Relaxed structures from a DFT study of these cases:
- an O vacancy with added 2 H near the interface of SiO2 on 4H-SiC(11-20)
- an O vacancy near the interface of SiO2 on 4H-SiC(11-20)

They can include metastable forms and reference structures, such as a clean host or a free molecule. Learned potentials proposed many of the starting structures, and made any amorphous part.

A periodic cell (C80H6O56Si106, charge +1, net moment 1 μB), relaxed in r2SCAN:
248
Lattice="10.6618 0 0 0 10.0772 0 0.455 0.5969 26.1351" pbc="T T T"
C 8.099 2.124 0.514
Si 2.801 0.176 0.626
C 2.831 2.094 0.578
C 6.414 9.533 0.607
Si 8.118 0.223 0.7
Si 4.571 5.205 0.715
C 4.555 7.094 0.659
C 10.052 7.23 0.722
Si 6.346 7.637 0.656
C 1.085 9.522 0.748
Si 1.025 2.644 0.764
Si 6.328 2.735 0.764
C 0.936 4.54 0.771
C 6.335 4.607 0.809
Si 9.923 5.36 0.771
Si 1.177 7.678 0.874
Si 9.026 2.735 2.126
Si 0.128 0.177 2.216
Si 5.452 0.156 2.159
Si 3.704 2.677 2.181
C 3.69 4.56 2.239
C 7.276 7.115 2.214
Si 3.723 7.721 2.247
Si 9.052 7.777 2.219
C 3.678 9.625 2.198
C 9.016 9.664 2.22
C 5.467 2.044 2.256
C 0.127 2.061 2.26
C 9.032 4.625 2.259
Si 1.917 5.169 2.279
Si 7.254 5.23 2.297
C 1.986 7.039 2.362
Si 2.809 0.169 3.749
C 2.805 2.061 3.743
C 8.145 2.088 3.717
C 6.366 9.617 3.724
Si 8.137 0.195 3.751
Si 1.023 2.681 3.79
Si 6.362 2.683 3.776
C 1.026 4.562 3.813
C 6.359 4.573 3.808
Si 4.587 5.2 3.777
Si 9.92 5.213 3.794
C 4.62 7.1 3.773
C 9.924 7.115 3.773
Si 1.045 7.72 3.814
Si 6.389 7.733 3.758
C 1.036 9.61 3.76
Si 0.148 0.163 5.304
Si 5.478 0.162 5.282
C 0.145 2.054 5.328
C 5.479 2.054 5.315
Si 3.7 2.678 5.294
Si 9.033 2.688 5.284
C 3.702 4.568 5.32
C 9.033 4.575 5.324
Si 1.927 5.198 5.33
Si 7.257 5.203 5.326
C 1.936 7.093 5.342
C 7.266 7.099 5.306
Si 3.713 7.719 5.305
Si 9.037 7.729 5.305
C 3.702 9.608 5.298
C 9.028 9.62 5.296
Si 2.818 0.157 6.842
Si 8.147 0.162 6.835
C 2.817 2.051 6.849
C 8.147 2.055 6.837
Si 6.37 2.675 6.847
Si 9.929 5.199 6.849
C 4.602 7.09 6.845
C 9.932 7.095 6.847
Si 6.377 7.716 6.837
C 6.37 9.604 6.834
Si 1.039 2.676 6.861
C 1.042 4.564 6.869
C 6.371 4.564 6.864
Si 4.597 5.194 6.852
Si 1.047 7.717 6.861
C 1.04 9.605 6.851
C 0.156 2.05 8.414
C 5.485 2.044 8.393
Si 3.707 2.667 8.39
Si 9.041 2.673 8.377
C 3.712 4.556 8.401
C 9.044 4.561 8.386
Si 1.937 5.191 8.395
Si 7.269 5.191 8.386
C 1.941 7.087 8.399
C 7.272 7.086 8.38
Si 3.716 7.709 8.375
Si 9.047 7.713 8.377
C 3.708 9.598 8.394
C 9.039 9.602 8.381
Si 0.155 10.233 8.388
Si 5.485 10.227 8.377
C 2.82 2.037 9.946
C 8.157 2.042 9.925
Si 6.378 2.662 9.923
C 1.056 4.557 9.941
C 6.384 4.55 9.933
Si 4.61 5.178 9.93
Si 9.94 5.187 9.907
C 4.615 7.075 9.91
C 9.947 7.082 9.917
Si 1.056 7.71 9.925
Si 6.391 7.703 9.91
C 1.042 9.6 9.938
C 6.375 9.591 9.926
Si 2.819 10.223 9.935
Si 8.154 10.224 9.915
Si 1.047 2.669 9.955
C 9.057 4.549 11.444
C 7.308 7.066 11.447
Si 3.727 7.695 11.426
Si 9.078 7.71 11.447
C 5.483 2.032 11.464
C 10.829 2.055 11.534
Si 3.709 2.644 11.484
Si 9.048 2.661 11.457
C 3.726 4.529 11.485
Si 1.961 5.185 11.463
Si 7.28 5.171 11.454
C 1.957 7.081 11.467
C 3.709 9.583 11.496
C 9.042 9.595 11.458
Si 5.48 10.217 11.461
Si 10.821 10.236 11.474
Si 9.989 5.201 12.931
C 4.682 6.998 12.903
Si 6.421 7.694 12.949
C 8.122 2.009 12.989
Si 6.371 2.631 13.009
C 6.392 4.519 13.032
C 1.1 4.589 13.019
Si 4.621 5.133 13.013
C 9.981 7.087 12.997
Si 1.091 7.733 13.001
C 1.037 9.605 13.019
C 6.354 9.568 12.997
Si 8.127 10.189 12.989
C 2.836 2.029 13.058
Si 1.076 2.691 13.094
Si 2.812 10.207 13.053
C 5.408 1.91 14.441
Si 9.012 2.7 14.426
C 9.125 4.571 14.435
Si 3.839 7.586 14.369
Si 7.391 5.229 14.452
Si 1.928 5.308 14.545
C 7.293 7.095 14.508
Si 9.057 7.667 14.523
C 9.024 9.521 14.485
Si 10.734 10.195 14.515
C 10.743 2.007 14.596
Si 3.698 2.642 14.624
C 3.667 4.569 14.631
C 2.066 7.175 14.55
C 3.77 9.413 14.559
Si 5.493 10.129 14.576
H 8.536 9.898 15.394
H 3.004 2.143 15.828
H 6.884 4.877 15.776
O 0.972 5.016 15.822
O 4.843 6.834 15.761
Si 10.031 5.282 15.908
O 9.721 6.894 15.852
O 3.176 9.3 15.919
O 6.147 9.3 15.861
O 0.654 9.491 15.863
O 8.439 2.348 15.952
O 0.341 2.401 16.004
Si 6.378 7.691 15.997
Si 1.791 8.354 16.016
H 6.054 3.304 16.201
Si 4.483 5.061 16.211
O 5.406 3.805 16.706
Si 9.689 2.786 16.947
O 9.584 4.409 17.205
O 1.554 7.572 17.395
O 6.904 7.339 17.476
O 3.839 5.306 17.667
O 9.719 2.048 18.341
Si 7.059 8.122 18.932
O 8.487 8.89 18.923
Si 1.592 7.871 18.995
O 5.726 9.034 19.034
Si 4.31 4.538 19.057
O 3.795 3.021 19.155
O 3.147 8.222 19.222
O 5.902 4.543 19.34
O 0.473 9.003 19.316
O 3.777 0.536 19.613
Si 4.32 9.13 19.84
Si 9.204 2.168 19.875
O 7.671 2.655 19.868
O 1.289 6.594 19.947
Si 9.677 9.257 19.991
Si 3.239 1.914 20.192
O 1.635 2.108 20.241
O 3.617 5.395 20.208
O 7.083 7.185 20.219
O 9.428 0.697 20.461
Si 6.769 3.824 20.518
O 10.044 3.202 20.773
Si 2.279 5.82 20.985
Si 0.88 3.028 21.344
O 7.656 4.941 21.259
O 9.608 8.43 21.366
O 4.527 8.688 21.379
O 1.512 4.511 21.519
Si 7.077 6.395 21.63
O 5.821 3.244 21.66
O 3.662 1.975 21.75
O 5.55 6.39 22.182
O 2.863 6.76 22.176
Si 4.33 7.442 22.405
Si 4.979 2.283 22.623
O 0.968 2.288 22.791
O 8.04 7.015 22.767
Si 8.917 8.374 22.826
O 5.831 0.966 22.967
O 7.916 9.595 23.134
Si 7.123 0.694 23.909
O 8.032 2.042 23.916
O 4.443 7.99 23.911
O 10.097 8.306 23.94
O 4.564 2.989 24.003
O 10.027 3.77 24.052
Si 0.843 3.126 24.171
O 2.216 4.008 24.334
O 7.582 4.576 24.425
Si 8.623 3.308 24.736
Si 3.641 3.689 25.112
Si 3.971 8.383 25.389
Si 10.3 8.991 25.388
O 6.451 10.492 25.382
O 4.3 5.123 25.534
Si 7.767 5.805 25.498
O 7.452 7.43 25.464
O 0.974 9.958 25.517
O 3.874 10.019 25.49
O 9.153 10.129 25.517
O 0.754 2.452 25.644
H 6.006 2.895 25.739
O 9.376 5.657 25.672
O 2.487 7.756 25.696
H 1.92 5.534 26.037

A periodic cell (C80H6O56Si106, charge +1, net moment 1 μB), relaxed in r2SCAN:
248
Lattice="10.6618 0 0 0 10.0772 0 0.455 0.5969 26.1351" pbc="T T T"
C 8.105 2.109 0.506
Si 2.807 0.158 0.617
C 2.84 2.077 0.565
Si 6.351 7.622 0.646
C 6.419 9.519 0.596
Si 8.123 0.207 0.693
Si 4.576 5.189 0.709
C 4.56 7.078 0.652
C 10.056 7.215 0.717
C 1.089 9.507 0.739
Si 1.034 2.631 0.762
Si 6.334 2.72 0.757
C 0.942 4.526 0.764
C 6.341 4.592 0.8
Si 9.928 5.345 0.766
Si 1.18 7.664 0.871
Si 9.033 2.722 2.121
Si 5.457 0.143 2.151
Si 0.134 0.164 2.21
C 5.474 2.03 2.248
Si 3.711 2.663 2.175
C 3.696 4.546 2.23
C 7.28 7.102 2.204
Si 3.728 7.707 2.242
Si 9.057 7.764 2.215
C 3.683 9.611 2.189
C 9.021 9.651 2.211
C 0.134 2.048 2.254
C 9.038 4.612 2.252
Si 1.922 5.156 2.275
Si 7.259 5.217 2.29
C 1.991 7.026 2.356
Si 2.814 0.157 3.742
Si 8.142 0.184 3.745
C 2.81 2.05 3.735
C 8.151 2.077 3.71
C 6.371 9.605 3.715
Si 1.029 2.67 3.786
Si 6.368 2.671 3.77
C 1.032 4.551 3.807
C 6.365 4.562 3.798
Si 4.593 5.188 3.771
Si 9.925 5.202 3.789
C 4.625 7.089 3.766
C 9.929 7.104 3.767
Si 1.05 7.709 3.81
Si 6.393 7.721 3.751
C 1.041 9.598 3.753
Si 0.153 0.154 5.299
Si 5.484 0.152 5.276
C 0.151 2.044 5.323
C 5.485 2.045 5.307
Si 3.706 2.668 5.288
Si 9.038 2.678 5.28
C 3.707 4.558 5.312
C 9.039 4.565 5.318
Si 1.933 5.188 5.326
Si 7.262 5.193 5.318
C 1.94 7.084 5.337
C 7.271 7.09 5.298
Si 3.718 7.71 5.3
Si 9.042 7.719 5.301
C 3.707 9.599 5.29
C 9.033 9.61 5.29
C 2.823 2.044 6.843
C 8.153 2.048 6.832
Si 6.375 2.667 6.843
Si 4.603 5.186 6.845
Si 9.935 5.191 6.845
C 4.607 7.082 6.838
C 9.936 7.088 6.843
Si 6.382 7.709 6.832
C 1.045 9.598 6.845
C 6.375 9.596 6.826
Si 2.823 10.227 6.836
Si 8.152 10.231 6.83
Si 1.045 2.668 6.858
C 1.048 4.556 6.864
C 6.377 4.557 6.851
Si 1.051 7.709 6.857
C 0.161 2.044 8.41
C 5.492 2.038 8.389
Si 3.714 2.662 8.386
Si 9.046 2.667 8.376
C 3.718 4.551 8.393
C 9.05 4.555 8.38
Si 1.943 5.185 8.392
Si 7.274 5.184 8.375
C 1.945 7.081 8.394
C 7.276 7.079 8.374
Si 3.72 7.703 8.37
Si 9.051 7.707 8.375
C 3.712 9.592 8.386
C 9.043 9.595 8.376
Si 0.158 10.228 8.384
Si 5.49 10.222 8.371
C 2.826 2.035 9.942
C 8.163 2.037 9.925
Si 6.383 2.658 9.923
C 6.393 4.546 9.911
C 1.062 4.553 9.938
Si 4.62 5.174 9.921
Si 9.946 5.18 9.906
C 4.618 7.072 9.904
C 9.949 7.077 9.916
Si 1.058 7.706 9.921
Si 6.395 7.699 9.907
C 1.045 9.596 9.933
C 6.379 9.586 9.918
Si 2.822 10.221 9.928
Si 8.158 10.22 9.911
Si 1.053 2.666 9.953
C 9.067 4.543 11.442
Si 7.287 5.166 11.442
C 7.308 7.063 11.445
Si 3.728 7.694 11.418
Si 9.077 7.704 11.448
C 5.489 2.025 11.466
C 10.84 2.054 11.533
Si 3.72 2.647 11.48
Si 9.055 2.657 11.46
C 3.732 4.531 11.475
Si 1.967 5.182 11.461
C 1.957 7.079 11.463
C 3.708 9.584 11.487
C 9.045 9.591 11.455
Si 5.482 10.214 11.451
Si 10.823 10.235 11.471
Si 9.99 5.194 12.938
C 4.682 7.003 12.902
C 8.127 2.005 12.993
Si 6.366 2.622 13.012
C 6.39 4.506 12.971
C 1.12 4.589 13.026
Si 4.635 5.133 12.998
C 9.975 7.08 13.001
Si 1.086 7.732 12.996
Si 6.422 7.689 12.951
C 1.04 9.606 13.017
C 6.35 9.568 12.992
Si 2.813 10.224 13.04
Si 8.126 10.185 12.985
C 2.861 2.045 13.067
Si 1.095 2.691 13.094
Si 3.822 7.633 14.338
Si 9.022 2.685 14.437
C 9.133 4.552 14.446
Si 7.382 5.186 14.398
C 7.269 7.064 14.531
C 2.067 7.185 14.541
Si 9.044 7.65 14.525
C 3.768 9.45 14.537
C 9.016 9.507 14.481
Si 10.729 10.188 14.511
C 5.504 1.965 14.571
C 10.762 2.001 14.591
Si 3.747 2.651 14.624
Si 1.955 5.309 14.554
Si 5.494 10.165 14.559
C 3.727 4.588 14.653
H 6.061 2.332 15.441
H 8.534 9.894 15.387
H 3.044 2.173 15.835
O 0.983 5.026 15.822
O 4.766 6.963 15.784
O 6.156 9.337 15.847
Si 10.037 5.273 15.908
O 9.714 6.882 15.858
O 3.151 9.355 15.889
O 0.626 9.479 15.87
O 8.489 2.307 15.971
O 0.384 2.396 15.996
Si 6.37 7.733 15.995
Si 1.793 8.372 15.996
Si 4.558 5.242 16.166
O 6.053 4.664 16.461
Si 9.736 2.77 16.943
O 9.606 4.394 17.212
H 6.337 4.614 17.396
O 1.596 7.574 17.376
O 6.877 7.386 17.484
O 3.829 5.078 17.596
O 9.775 2.043 18.347
Si 7.067 8.154 18.938
O 8.515 8.88 18.934
Si 4.271 4.424 19.032
Si 1.632 7.827 18.979
O 5.748 9.088 19.07
O 3.805 2.902 19.154
O 5.899 4.418 19.209
O 3.209 8.1 19.222
O 0.521 8.963 19.331
O 3.654 10.513 19.613
O 7.686 2.602 19.845
Si 4.321 9.083 19.847
Si 9.233 2.142 19.868
O 1.309 6.535 19.906
Si 9.72 9.232 19.994
Si 3.199 1.833 20.207
O 3.624 5.305 20.18
O 7.062 7.173 20.194
O 1.61 2.093 20.251
O 9.479 0.676 20.459
Si 6.761 3.765 20.465
O 10.027 3.191 20.794
Si 2.291 5.775 20.961
O 7.615 4.915 21.184
Si 0.865 3.012 21.36
O 9.631 8.404 21.366
O 4.538 8.668 21.39
O 1.512 4.488 21.522
O 5.768 3.216 21.58
Si 7.07 6.372 21.6
O 3.656 1.891 21.753
O 2.88 6.724 22.136
O 5.55 6.358 22.166
Si 4.337 7.413 22.403
Si 4.976 2.256 22.601
O 8.047 6.98 22.73
O 0.968 2.265 22.798
Si 8.923 8.343 22.818
O 5.862 0.967 22.946
O 7.919 9.565 23.122
Si 7.145 0.678 23.901
O 8.057 2.024 23.903
O 4.438 7.952 23.909
O 10.094 8.275 23.94
O 4.571 2.99 23.968
O 10.038 3.762 24.048
Si 0.85 3.111 24.175
O 2.225 3.99 24.325
O 7.592 4.559 24.413
Si 8.635 3.293 24.733
Si 3.652 3.672 25.101
O 7.453 7.412 25.449
Si 3.973 8.363 25.387
Si 10.302 8.971 25.384
O 6.46 10.481 25.368
O 4.311 5.106 25.522
Si 7.771 5.787 25.491
O 0.974 9.942 25.508
O 3.88 9.999 25.479
O 9.154 10.111 25.506
O 0.758 2.437 25.645
H 6.013 2.881 25.73
O 9.381 5.643 25.667
O 2.488 7.739 25.69
H 1.927 5.52 26.03

A periodic cell (C80H6O56Si106, charge +1, net moment 1 μB), relaxed in r2SCAN:
248
Lattice="10.6618 0 0 0 10.0772 0 0.455 0.5969 26.1351" pbc="T T T"
C 8.092 2.125 0.52
Si 2.792 0.175 0.629
C 2.815 2.095 0.587
C 6.406 9.533 0.61
Si 8.109 0.224 0.707
Si 4.562 5.205 0.723
C 4.545 7.094 0.666
C 10.043 7.231 0.733
Si 6.336 7.637 0.661
Si 1.01 2.645 0.768
Si 6.319 2.736 0.767
C 0.924 4.54 0.779
C 6.326 4.607 0.815
Si 9.912 5.362 0.781
C 1.077 9.524 0.756
Si 1.169 7.679 0.882
Si 9.013 2.736 2.132
Si 0.116 0.178 2.223
Si 5.439 0.158 2.16
Si 3.69 2.678 2.187
C 3.677 4.561 2.245
C 7.264 7.116 2.22
Si 9.04 7.778 2.228
C 3.666 9.626 2.201
C 9.004 9.665 2.226
C 5.454 2.045 2.258
C 0.112 2.062 2.263
C 9.019 4.627 2.267
Si 1.904 5.17 2.288
Si 7.241 5.231 2.305
Si 3.711 7.721 2.253
C 1.974 7.04 2.37
C 2.788 2.062 3.746
C 8.129 2.09 3.721
C 6.351 9.618 3.725
Si 2.794 0.17 3.751
Si 8.122 0.197 3.755
Si 1.007 2.682 3.794
Si 6.346 2.684 3.779
C 1.011 4.563 3.821
C 6.343 4.574 3.814
Si 4.572 5.202 3.784
Si 9.904 5.215 3.803
C 4.605 7.102 3.78
C 9.909 7.116 3.782
Si 1.03 7.721 3.822
Si 6.373 7.734 3.763
C 1.021 9.611 3.766
Si 0.13 0.164 5.308
Si 5.46 0.163 5.282
C 0.126 2.055 5.331
C 5.46 2.056 5.315
Si 3.682 2.68 5.295
Si 9.014 2.689 5.289
C 3.683 4.57 5.325
C 9.015 4.576 5.334
Si 1.909 5.199 5.34
Si 7.239 5.205 5.333
C 7.249 7.101 5.312
Si 3.695 7.721 5.31
Si 9.02 7.73 5.313
C 3.684 9.61 5.299
C 9.01 9.621 5.301
C 1.917 7.095 5.351
Si 2.797 0.159 6.841
Si 8.127 0.163 6.838
C 2.795 2.053 6.846
C 8.126 2.058 6.84
Si 6.348 2.677 6.847
Si 6.356 7.718 6.841
C 6.35 9.606 6.833
Si 1.018 2.677 6.865
C 1.021 4.566 6.88
C 6.351 4.566 6.87
Si 4.576 5.196 6.859
Si 9.909 5.201 6.86
C 4.582 7.092 6.85
C 9.911 7.097 6.857
Si 1.026 7.719 6.87
C 1.019 9.607 6.856
C 5.46 2.046 8.387
C 10.792 2.052 8.416
Si 3.682 2.669 8.386
Si 9.017 2.675 8.382
C 3.688 4.559 8.407
C 9.021 4.563 8.4
Si 1.914 5.193 8.409
Si 7.246 5.195 8.392
C 1.917 7.089 8.409
C 7.249 7.088 8.385
Si 3.693 7.711 8.38
Si 9.024 7.715 8.386
C 3.684 9.6 8.39
C 9.015 9.603 8.384
Si 5.461 10.229 8.373
Si 10.792 10.235 8.393
C 2.789 2.04 9.931
C 8.128 2.045 9.929
Si 6.35 2.664 9.915
C 6.357 4.553 9.939
Si 4.58 5.184 9.938
Si 9.918 5.19 9.924
C 4.588 7.079 9.915
C 9.921 7.084 9.93
Si 1.031 7.712 9.937
Si 6.364 7.706 9.912
C 1.015 9.602 9.942
C 6.349 9.593 9.92
Si 2.792 10.224 9.928
Si 8.127 10.226 9.916
Si 1.018 2.671 9.958
C 1.03 4.559 9.96
C 5.448 2.036 11.445
Si 7.262 5.181 11.449
Si 3.698 7.694 11.437
Si 5.447 10.218 11.45
C 10.792 2.058 11.535
Si 3.67 2.65 11.465
Si 9.019 2.661 11.461
C 3.69 4.535 11.494
C 9.036 4.551 11.47
Si 1.923 5.189 11.492
C 1.924 7.083 11.48
C 7.282 7.069 11.451
Si 9.052 7.712 11.461
C 3.677 9.585 11.481
C 9.015 9.596 11.46
Si 10.791 10.235 11.481
C 4.643 7.004 12.915
Si 6.378 7.695 12.948
C 2.77 2.029 13.004
C 8.088 2.009 12.989
Si 6.341 2.633 12.98
C 6.361 4.525 13.024
Si 4.587 5.137 13.023
Si 9.948 5.209 12.976
C 9.949 7.088 13.022
Si 1.072 7.726 13.028
C 1.002 9.602 13.028
C 6.323 9.566 12.978
Si 2.774 10.214 13.027
Si 8.092 10.184 12.985
Si 1.029 2.697 13.098
C 1.075 4.596 13.081
C 5.365 1.906 14.361
Si 8.952 2.689 14.445
Si 7.309 5.277 14.412
Si 3.849 7.64 14.412
Si 3.651 2.576 14.546
C 9.02 4.574 14.506
C 7.247 7.109 14.535
Si 9.023 7.671 14.547
C 3.726 9.476 14.514
C 8.982 9.522 14.485
Si 5.462 10.158 14.546
Si 10.695 10.188 14.526
C 10.689 2.009 14.609
Si 1.956 5.314 14.626
C 2.065 7.182 14.564
C 3.717 4.502 14.663
H 8.49 9.904 15.388
H 2.953 2.069 15.744
H 6.327 5.004 15.726
O 4.785 7.173 15.734
O 6.2 9.439 15.839
O 0.937 5.02 15.86
O 9.687 6.897 15.878
O 3.095 9.417 15.855
O 0.58 9.461 15.878
O 8.378 2.346 15.981
O 0.286 2.404 16.019
Si 9.998 5.291 15.952
Si 6.295 7.808 15.997
Si 1.783 8.383 16.004
Si 4.801 4.529 16.176
H 6.265 2.746 16.436
O 5.396 3.094 16.68
Si 9.642 2.78 16.97
O 9.545 4.403 17.24
O 6.922 7.425 17.441
O 1.609 7.59 17.387
O 4.234 5.129 17.547
O 9.652 2.031 18.356
Si 7.116 8.124 18.927
Si 1.653 7.877 18.984
O 8.537 8.91 18.955
Si 4.467 4.508 19.055
O 5.796 9.041 19.085
O 3.808 3.062 19.233
O 3.196 8.257 19.224
O 0.527 8.992 19.322
O 6.045 4.424 19.356
O 3.882 0.56 19.601
Si 9.263 2.143 19.927
O 1.36 6.579 19.911
Si 4.378 9.142 19.855
Si 9.744 9.248 20.011
O 7.716 2.546 20.063
O 3.747 5.519 20.053
Si 3.284 1.894 20.212
O 1.674 2.016 20.241
O 7.158 7.121 20.172
O 9.567 0.689 20.509
Si 6.834 3.768 20.621
O 10.134 3.232 20.731
Si 2.401 5.809 20.898
Si 0.963 3.011 21.308
O 7.709 4.914 21.322
O 1.704 4.45 21.4
O 9.66 8.411 21.377
O 4.553 8.707 21.4
Si 7.131 6.388 21.618
O 5.798 3.285 21.731
O 3.679 1.934 21.776
O 2.937 6.717 22.132
O 5.604 6.408 22.166
Si 4.374 7.441 22.402
Si 4.98 2.267 22.66
O 0.992 2.323 22.78
O 8.071 7.022 22.763
Si 8.951 8.376 22.828
O 5.858 0.962 22.97
O 7.949 9.601 23.126
Si 7.149 0.688 23.914
O 8.046 2.044 23.922
O 4.442 7.969 23.919
O 4.541 2.95 24.041
O 10.024 3.78 24.049
O 10.115 8.305 23.955
Si 0.843 3.144 24.167
O 2.211 4.03 24.34
O 7.576 4.576 24.433
Si 8.625 3.314 24.744
Si 3.626 3.69 25.128
Si 3.964 8.379 25.392
Si 10.295 8.992 25.401
O 6.456 10.485 25.379
O 4.297 5.12 25.54
Si 7.757 5.806 25.505
O 7.442 7.43 25.468
O 0.965 9.963 25.527
O 3.867 10.016 25.493
O 9.144 10.128 25.523
O 0.75 2.46 25.637
H 6.002 2.892 25.742
O 9.367 5.657 25.681
O 2.477 7.758 25.701
H 1.908 5.536 26.046

A periodic cell (C80H6O56Si106, charge +1, net moment 1 μB), relaxed in r2SCAN:
248
Lattice="10.6618 0 0 0 10.0772 0 0.455 0.5969 26.1351" pbc="T T T"
C 8.106 2.113 0.519
Si 2.808 0.162 0.629
C 2.837 2.081 0.584
C 6.421 9.522 0.612
Si 8.125 0.212 0.705
Si 4.578 5.192 0.718
C 4.561 7.082 0.662
C 10.057 7.219 0.728
Si 6.352 7.626 0.659
Si 1.032 2.634 0.77
Si 6.336 2.725 0.768
C 0.943 4.529 0.776
C 6.343 4.597 0.812
Si 9.93 5.35 0.776
C 1.091 9.511 0.752
Si 1.182 7.668 0.881
Si 9.033 2.726 2.131
Si 5.458 0.147 2.163
Si 0.135 0.168 2.221
Si 3.711 2.667 2.186
C 3.697 4.55 2.242
C 7.282 7.106 2.219
Si 9.058 7.768 2.224
C 3.684 9.615 2.202
C 9.023 9.656 2.225
C 5.474 2.035 2.261
C 0.134 2.052 2.265
C 9.039 4.617 2.263
Si 1.924 5.16 2.284
Si 7.261 5.221 2.301
Si 3.729 7.711 2.251
C 1.993 7.03 2.367
C 2.811 2.054 3.748
C 8.151 2.081 3.722
C 6.372 9.609 3.728
Si 2.816 0.161 3.753
Si 8.143 0.188 3.756
Si 1.03 2.674 3.795
Si 6.369 2.676 3.781
C 1.033 4.555 3.818
C 6.366 4.566 3.811
Si 4.594 5.192 3.781
Si 9.927 5.206 3.798
C 4.626 7.093 3.778
C 9.931 7.108 3.778
Si 1.051 7.713 3.819
Si 6.395 7.726 3.762
C 1.042 9.602 3.765
Si 0.154 0.158 5.308
Si 5.485 0.156 5.286
C 0.152 2.048 5.334
C 5.486 2.049 5.32
Si 3.707 2.672 5.299
Si 9.039 2.682 5.289
C 3.708 4.562 5.324
C 9.04 4.569 5.329
Si 1.934 5.192 5.334
Si 7.263 5.197 5.328
C 1.942 7.088 5.348
C 7.273 7.094 5.311
Si 3.719 7.714 5.309
Si 9.044 7.724 5.31
C 3.709 9.603 5.302
C 9.034 9.614 5.301
Si 8.154 0.158 6.839
C 8.154 2.052 6.843
C 4.608 7.086 6.85
Si 6.383 7.713 6.842
C 6.376 9.6 6.838
Si 2.824 10.231 6.846
C 2.824 2.048 6.855
Si 1.046 2.672 6.867
Si 6.376 2.671 6.853
C 1.049 4.56 6.874
C 6.378 4.56 6.865
Si 4.604 5.19 6.855
Si 9.937 5.195 6.853
C 9.938 7.091 6.853
Si 1.053 7.713 6.866
C 1.046 9.602 6.856
C 0.163 2.048 8.421
C 5.493 2.042 8.4
Si 3.715 2.665 8.396
Si 9.048 2.67 8.383
C 3.719 4.554 8.405
C 9.052 4.559 8.39
Si 1.945 5.189 8.4
Si 7.276 5.188 8.384
C 1.947 7.085 8.405
C 7.278 7.083 8.386
Si 3.722 7.707 8.38
Si 9.053 7.711 8.383
C 3.713 9.596 8.397
C 9.045 9.599 8.386
Si 0.16 10.232 8.393
Si 5.491 10.225 8.38
C 8.165 2.041 9.934
Si 6.384 2.659 9.933
C 6.392 4.548 9.925
C 1.065 4.557 9.947
Si 4.619 5.178 9.932
Si 9.949 5.186 9.91
C 4.62 7.076 9.916
C 9.952 7.081 9.924
Si 1.061 7.71 9.93
Si 6.396 7.703 9.915
C 1.047 9.6 9.943
C 6.381 9.59 9.929
Si 2.824 10.224 9.938
Si 8.16 10.224 9.92
C 2.828 2.039 9.954
Si 1.055 2.67 9.962
C 9.069 4.549 11.448
Si 7.29 5.171 11.441
Si 3.73 7.699 11.43
C 5.491 2.029 11.479
C 10.841 2.058 11.543
Si 3.719 2.649 11.492
Si 9.057 2.66 11.466
C 3.735 4.534 11.489
Si 1.971 5.187 11.468
C 1.96 7.083 11.473
C 7.311 7.067 11.456
Si 9.081 7.71 11.455
C 3.71 9.587 11.498
C 9.047 9.595 11.464
Si 5.483 10.217 11.461
Si 10.826 10.239 11.48
Si 10.007 5.203 12.933
C 4.682 7.007 12.914
C 8.131 2.009 12.998
Si 6.371 2.62 13.024
C 6.396 4.512 12.99
C 1.121 4.592 13.03
Si 4.631 5.14 13.018
C 9.98 7.087 13.007
Si 1.092 7.737 13.008
Si 6.419 7.694 12.96
C 1.041 9.61 13.025
C 6.353 9.571 13.001
Si 8.129 10.189 12.992
C 2.86 2.045 13.077
Si 1.097 2.693 13.104
Si 2.814 10.224 13.052
Si 9.029 2.692 14.436
C 9.148 4.563 14.439
Si 7.414 5.205 14.382
Si 3.827 7.628 14.359
C 7.276 7.07 14.541
Si 9.054 7.659 14.537
C 3.768 9.446 14.548
C 9.018 9.514 14.49
Si 10.732 10.193 14.521
C 5.501 1.963 14.576
C 10.762 2.005 14.604
Si 3.741 2.653 14.637
Si 1.953 5.312 14.56
C 2.067 7.187 14.554
Si 5.491 10.162 14.567
C 3.712 4.589 14.662
H 8.534 9.898 15.397
H 6.045 2.305 15.464
H 3.042 2.168 15.847
O 0.985 5.024 15.829
O 4.782 6.944 15.793
O 6.157 9.333 15.848
Si 10.045 5.282 15.916
O 9.723 6.89 15.864
O 3.157 9.349 15.903
O 0.632 9.486 15.876
O 8.473 2.336 15.964
O 0.367 2.398 16.011
H 6.665 4.382 16.046
Si 6.369 7.73 16.015
Si 1.793 8.373 16.015
Si 4.526 5.217 16.208
O 5.897 4.499 16.657
Si 9.716 2.78 16.957
O 9.599 4.405 17.21
O 1.582 7.583 17.393
O 6.886 7.399 17.496
O 3.781 5.138 17.634
O 9.735 2.053 18.357
O 8.502 8.907 18.938
Si 4.285 4.447 19.047
Si 1.615 7.843 18.999
Si 7.056 8.17 18.953
O 3.89 2.888 19.101
O 5.725 9.094 19.07
O 3.195 8.099 19.241
O 0.507 8.991 19.331
O 5.866 4.524 19.369
O 3.606 10.516 19.626
Si 9.202 2.162 19.886
O 7.664 2.638 19.873
O 1.269 6.565 19.933
Si 4.301 9.098 19.856
Si 9.706 9.252 20
Si 3.231 1.879 20.181
O 1.652 2.213 20.236
O 3.518 5.226 20.202
O 7.072 7.213 20.224
O 9.46 0.694 20.471
Si 6.765 3.813 20.526
O 10.021 3.197 20.801
Si 2.241 5.791 20.989
O 7.661 4.949 21.227
Si 0.859 3.055 21.371
O 9.627 8.42 21.372
O 4.534 8.688 21.399
O 1.418 4.557 21.606
Si 7.077 6.395 21.619
O 3.699 1.94 21.724
O 5.851 3.242 21.7
O 2.875 6.747 22.137
O 5.548 6.372 22.166
Si 4.334 7.426 22.404
Si 4.992 2.261 22.626
O 0.98 2.275 22.796
O 8.039 7.008 22.761
Si 8.927 8.361 22.828
O 5.843 0.945 22.971
O 7.931 9.585 23.137
Si 7.135 0.68 23.915
O 8.039 2.031 23.922
O 4.437 7.956 23.916
O 10.102 8.288 23.947
O 4.552 2.954 24.005
O 10.035 3.756 24.056
Si 0.852 3.113 24.178
O 2.222 3.998 24.345
O 7.591 4.566 24.428
Si 8.63 3.297 24.741
Si 3.647 3.671 25.118
Si 3.974 8.367 25.393
Si 10.305 8.978 25.393
O 6.458 10.479 25.387
O 4.313 5.104 25.535
Si 7.775 5.794 25.502
O 7.459 7.418 25.467
O 0.979 9.946 25.521
O 3.879 10.003 25.492
O 9.159 10.117 25.521
O 0.76 2.44 25.651
H 6.014 2.884 25.743
O 9.384 5.646 25.677
O 2.49 7.742 25.702
H 1.927 5.523 26.042
